Computed values

* Zn3PbBa2O6 (C2): MACE-MPA-0 (machine-learned potential) highest zone-centre vibration of the computed cell 568.2 cm⁻¹, energy of mixing from BaZnO2 and PbZnO2 in the P3121 structure -1.590 meV/atom
* chalcopyrite magnesium germanium phosphide: HSE06@PBE theoretical widest gap near the Fermi level 2.111 eV, theoretical gap between filled and empty levels 2.111 eV [experiment: MgGeP2 (sphalerite, F-43m): band gap = 2.0 eV]